Computed values

1. CoPdO₃ in R3̄, neutral Co on the Pd site, 40-atom cell: HSE06 spin polarisation near the Fermi level 31.21 %, largest spin moment on one atom 2.645 μB